Simulation summary

PBEsol gives Zr substituting for V in FeVO4 (I-4m2) (1 in 4) an a-axis lattice constant of 5.872 Å, a lattice constant c of 8.118 Å, an average distance from the dopant site to its 4 nearest neighbors of 1.943 Å and a relative change in mean atomic volume of 3.167 %.
r²SCAN gives intermetallic UAu2Al2 (#67) (remark: not the ground state) a density of states within about 0.2 eV of the Fermi energy of 0.734 states/eV per atom, a spin polarization near EF of 32.75 % and a largest local magnetic moment (spin contribution) of 2.691 Bohr magnetons.
LDA predicts that the scandium gallium nitride Sc3Ga2N5 (#71) (remark: doubtful: it includes the strain energy of another functional's geometry) has a formation energy from the elements of -1.5 eV per atom.
HSE06 gives an Al-for-Ge substitution in PtLaGeSi (#11) (1 in every 8 substituted) a ΔE_sub of 0.2 eV.
PBEsol predicts that intermetallic Sc5Zn4Al (#123) has a volume of 18 Å3/atom.
r2SCAN+D4 gives the (11-20) face of cesium calcium indium bromide CsCaInBr6 (#149) (t_film = 3.6 Å) an ionisation energy of 6.7 eV.
PET-OMat-S (machine-learned potential) predicts that ZrHf4C2N3 (#107) has a compression modulus of 233 GPa.
PBEsol predicts that a Sn-for-In substitution (site 1 of 2) in a sheet of indium telluride In2Te3 (1 in every 14 substituted) (remark: doubtful: the result may have an error that comes from the set-up or the analysis) has a ΔE_sub of 0.4 eV.
r²SCAN predicts that a Te-for-S substitution (next to 3 Cd and 1 Zn) in Zn2Cd3S2Se3 (#160) (with 25% tellurium) has a calculated gap between the highest occupied and lowest unoccupied levels of 0.087 eV.
HSE06 gives the (110) surface of RhPt2Ni2Al5 (P4/mmm) (8.3 Å film) a calculated electronic band gap of 0.0 eV.
HSE06 gives rutile SnO2 (P42/mnm) a calculated largest gap near EF of 2.845 eV and a calculated gap between the highest occupied and lowest unoccupied levels of 2.845 eV. Experimentally, it has a band gap of 3.5 eV (rutile).
HSE06 gives the (101) face of tungsten boride W3B2 (#127) (t_film = 7.0 Å) a workfunction of 4.3 eV.
r2SCAN+D3(BJ) gives the (11-20) face of intermetallic Ru3RhPt2 (#156) (t_film = 4.1 Å) (remark: doubtful) a density of states within about 0.2 eV of the Fermi energy of 1.523 states/eV per atom.
r²SCAN gives a neutral O vacancy (next to 4 In) in In4SnO8 (C2/m) (26-atom cell, from the pure elements) a defect formation energy of 3.9 eV.
r²SCAN gives the tungsten vanadium iridium oxide WV2IrO8 (#44) (remark: doubtful) a min. optical phonon freq. at Γ (imag. as negative) of 106.7 cm-1.
optPBE-vdW predicts that the (010) face of thallium manganese chloride TlMnCl3 (#62) (t_film = 7.5 Å) has a largest local magnetic moment (spin contribution) of 4.430 Bohr magnetons.